Simulation summary

Ruddlesden-Popper Sr2TiO4 (space group I4/mmm), (100) surface, 9.7 Å film / DFT-PBEsol / ionization potential: 4.1 eV
ordered Rb1.5K0.5SnI6 (space group P1, No. 1) / DFT-r2SCAN / energy relative to the composition-weighted average of K2SnI6 and Rb2SnI6 in their P21/c forms: 1.218 meV per atom
NbV2C2 (space group R-3m, No. 166), neutral point defect v_C, 35-atom cell, from the pure elements / DFT-r2SCAN / defect formation enthalpy ΔH_f: 1.6 eV
ordered Sn0.125Ge0.875Se0.125Te0.875 (space group P1, No. 1), neutral point defect V_Ge (site 6 of 7), 32-atom cell, from the pure elements / DFT-HSE06 (remark: doubtful: it includes the strain energy of another functional's geometry) / defect formation enthalpy ΔH_f: 0.2 eV
Ti3Sn (space group Pm-3m, No. 221), point defect Ce_Ti, 1 in 24 / DFT-PBEsol / density of electronic states g(E) within roughly 0.4 eV on either side of the Fermi level: 1.430 states/eV per atom
Ir3Rh2Cu2 (space group Imm2) / DFT-r2SCAN / density of electronic states g(E) within roughly 0.4 eV on either side of the Fermi level: 1.037 states/eV per atom
(11-20) ordered Zr0.5Ti0.5C surface (space group R-3m, No. 166), 4.8 Å film / r2SCAN+rVV10 / work function: 3.7 eV
Ti2W5C3N4 (space group P3m1, No. 156), point defect O_N (site 3 of 4), 25% O / optB88-vdW / density of electronic states g(E) within roughly 0.4 eV on either side of the Fermi level: 0.394 states/eV per atom
In2AlBSb4 (space group P1), neutral In vacancy (site 1 of 2), 32-atom cell, from the pure elements / N12 (remark: doubtful: it includes the strain energy of another functional's geometry) / defect formation enthalpy ΔH_f: 1.2 eV
Ti2GeN (space group R-3m, No. 166) / r2SCAN+SOC / ΔE_f: -1.2 eV atom⁻¹
Pb3O4 (space group Pbam), Mn substituting for Pb (site 2 of 2), 1 in 12 / DFT-r2SCAN / a: 7.016 angstrom / b-axis length: 9.895 angstrom / c-axis lattice parameter: 3.493 angstrom / average bond length at the dopant site (6 nearest neighbors): 2.304 angstrom / atomic volume change ΔΩ/Ω_0: 1.576 %
(100) Ir2Si surface (space group Pnma, No. 62), 10.5 Å film / DFT-PBEsol / density of electronic states g(E) within roughly 0.2 eV on either side of the Fermi level: 0.713 states/eV per atom